NiAs-type PtSn (P63/mmc), Ti_Pt center, substituted fraction x = 1/16 by PBEsol (remark: doubtful) -> substitutional energy 1.13 eV
post-perovskite MgSiO3, Ru_Mg center, substituted fraction x = 1/12 by r2SCAN+D3(BJ) -> substitutional energy 6.99 eV
Cu2GaAlO4 (Imm2), Pb substituting for Cu (site 2 of 3), 1 in 8 by AM05 (remark: doubtful: it includes the strain energy of another functional's geometry) -> substitutional energy 1.26 eV
MgLaZn2In (I-4m2), Pb substituting for In, 1 in 5 by BEEF-vdW -> substitutional energy 0.16 eV
HfCuGaAl (Pmmm), Au substituting for Ga, 1 in 8 by r2SCAN -> substitutional energy 0.38 eV
SrGa2O4 (Ama2), N_O center (site 1 of 3), substituted fraction x = 1/24 by PBEsol -> substitutional energy 5.07 eV
ordered Cd0.2Zn0.8S0.8Se0.2 (I-4m2), Br_Se center, substituted fraction x = 1/5 by HSE06 (remark: doubtful: it includes the strain energy of another functional's geometry) -> substitutional energy 1.78 eV
zinc blende InAs, Na_In center, substituted fraction x = 1/16 by PET-OMat-S+D3(BJ) (machine-learned potential) -> substitutional energy 1.55 eV
ordered Sc0.25In0.5Al0.25N (Amm2), Zr_Sc center, substituted fraction x = 1/4 by MS-B86bl (remark: doubtful: it includes the strain energy of another functional's geometry) -> substitutional energy 0.47 eV
In3Ga2AlN6 (R3), Si_Ga center (site 1 of 2), substituted fraction x = 1/4 by r2SCAN -> substitutional energy -0.01 eV
kesterite Cu2ZnGeS4, Sc_Zn center, substituted fraction x = 1/5 by LDA (remark: doubtful: it includes the strain energy of another functional's geometry) -> substitutional energy -1.26 eV
L12 VRh3, Co_V center, substituted fraction x = 1/8 by AM05 (remark: doubtful: it includes the strain energy of another functional's geometry) -> substitutional energy 1.95 eV
Al3B3P4As2 (Cm), Cd_Al center (site 1 of 3), substituted fraction x = 1/6 by LDA (remark: doubtful: it includes the strain energy of another functional's geometry) -> substitutional energy 1.48 eV
rhombohedral LaAlO3 (R-3c), Hg substituting for Al, 1 in 14 by LDA (remark: doubtful: it includes the strain energy of another functional's geometry) -> substitutional energy 11.50 eV
ordered Cd0.75Zn0.25S (P3m1), Cu_Zn center (site 1 of 2), substituted fraction x = 1/6 by PBEsol -> substitutional energy 1.85 eV
C15 NbCr2 (Fd-3m), Sb substituting for Cr, 1 in 16 by PET-OMat-S (machine-learned potential) -> substitutional energy 0.20 eV
chalcopyrite ZnSiAs2 (I-42d), Sb_Zn center, substituted fraction x = 1/16 by r2SCAN+SOC (remark: doubtful: it includes the strain energy of another functional's geometry) -> substitutional energy 3.61 eV
Zr2Ni2Ag (P4/mbm), Cu substituting for Ni, 1 in 12 by r2SCAN-L (remark: doubtful: it includes the strain energy of another functional's geometry) -> substitutional energy 0.54 eV
A15 Mo3Sn, Au_Mo center, substituted fraction x = 1/24 by PBEsol -> substitutional energy 1.74 eV
Cd2HgSe3 (R3), Zn_Cd center (site 2 of 2), substituted fraction x = 1/8 by PBEsol -> substitutional energy -0.13 eV
Nb2Ir2GaBi (Fdd2), Os_Ir center, substituted fraction x = 1/8 by SevenNet-l3i5 (machine-learned potential) -> substitutional energy 0.84 eV
CdIn4P4S (R3m), Ge_In center (site 4 of 4), substituted fraction x = 1/16 by PBEsol -> substitutional energy 1.03 eV
Ba2AgZn4Al3 (P-4m2), Pb_Ag center, substituted fraction x = 1/4 by r2SCAN -> substitutional energy -0.36 eV
Ga4BP5 (I-4m2), Sb_P center (site 2 of 3), substituted fraction x = 1/25 by PET-MAD-S 1.6 (machine-learned potential) -> substitutional energy 0.87 eV
Hf2Zr7 (P-62m), Ti_Zr center (11-fold site), substituted fraction x = 1/21 by r2SCAN -> substitutional energy 0.12 eV
Heusler NbRu2Al, Bi_Nb center, substituted fraction x = 1/8 by r2SCAN -> substitutional energy 3.08 eV
Ba2CuO3 (Immm), Ti_Ba center, substituted fraction x = 1/10 by PET-OMat-S (machine-learned potential) -> substitutional energy -0.86 eV
Y4CS3 (I4/mmm), I substituting for S (site 1 of 2), 1 in 12 by PBEsol -> substitutional energy 3.23 eV
Sb3Te2 (R-3m), P substituting for Te, 1 in 26 by r2SCAN -> substitutional energy 1.09 eV
rock salt CdS (Fm-3m), Fe_Cd center, substituted fraction x = 1/27 by r2SCAN+rVV10 (remark: doubtful: it includes the strain energy of another functional's geometry) -> substitutional energy 1.11 eV
Hf3CP (Cmcm), S substituting for C, 1 in 6 by MS-PBEl (remark: doubtful: it includes the strain energy of another functional's geometry) -> substitutional energy -0.01 eV
Bi2Si3O9 (P63/m), Ge_O center (next to 2 Si), substituted fraction x = 1/18 by r2SCAN -> substitutional energy 8.40 eV